Calculated properties

## orthorhombic C$_2$Nb$_4$Si (Cmcm)
r2SCAN meta-GGA results
London penetration depth without defects in r2SCAN, with any correction for spin-orbit coupling: 78 nm
coherence length without defects: 574 nm
product of λ and the phonons' mean square energy in r2SCAN, with any correction for spin-orbit coupling: 496 meV²
logarithmic mean energy of the phonons that couple in r2SCAN, with any correction for spin-orbit coupling: 24.2 meV

## monoclinic Al$_2$SZr$_4$ (C2/m)
r2SCAN meta-GGA results
resistivity at 300 K of a square wire 8 nm wide in r2SCAN, with any correction for spin-orbit coupling: 37.2 μΩ cm
Drude lifetime of the electrons at 300 K in r2SCAN, with any correction for spin-orbit coupling: 9.4 fs
phonon-limited resistivity at 77 K by Ziman's formula: 6.86 μΩ cm
plasma energy in r2SCAN, with any correction for spin-orbit coupling: 3.48 eV
rise of the phonon-limited resistivity with temperature at 300 K in r2SCAN, with any correction for spin-orbit coupling: 0.366 % per K
ratio of the highest to the lowest resistivity by direction in r2SCAN, with any correction for spin-orbit coupling: 2.13

## orthorhombic Ba$_2$NaO (001) (Cmme)
r2SCAN+rVV10 results
work function: 2.7 eV

## monoclinic KSe$_3$SiTl (C2/m)
r2SCAN+rVV10 results
volume: 29 Å³/atom